HSE06 at r²SCAN's lattice gives an yttrium–boron defect pair (Y_Al–B_Al) in wurtzite aluminium nitride (#186) (charge -1, Cs symmetry) a length of the shortest B–N bond at the defect center of 1.519 angstrom.
DFT (r2SCAN) gives a boron self-interstitial (B_i) in cubic BN (boron nitride) (#216) (charge 0, C2v symmetry) a B–N bond length at the defect of 1.274 angstrom and a total spin moment m_spin of 1 μB.